{"compound": "SiH₃SiH₂ adsorbed on Ir(111) already carrying 13.6 F adatoms per square nanometre", "system": "periodic surface cell of 1.03 square nanometres", "method": "rev-vdW-DF2", "d(Si_ads–Ir_surf), shortest [Å]": 2.50, "d(H_ads–Ir_surf), shortest [Å]": 1.68, "maximum Si–H bond distance in the adsorbate [Å]": 1.67, "Si–Si bond distance in the adsorbate [Å]": 2.34}
{"compound": "SiCl₃(ads) on IrSi(011) (b < a < c setting) with outermost Si layer", "method": "rev-vdW-DF2", "remark": "some starts fell apart, so it may be short-lived", "d(Si_ads–Ir_surf), shortest [Å]": 2.28, "d(Cl_ads–Si_surf), shortest [Å]": 2.39, "maximum Cl–Si bond distance in the adsorbate [Å]": 2.29}